1. freestanding graphene, one impact of a neutral 5 eV Cl atom, θ = 0°, trajectory passing 1.10 Å from one outermost C and 1.11 Å from a second outermost C, substrate at 0 K: r2SCAN molecular dynamics (remark: not checked against measurements; one trajectory, not a mean) energy along the normal that the reflected Cl lacks to escape 0.04 eV, lateral kinetic energy of the reflected Cl (as it comes clear) 0.2 eV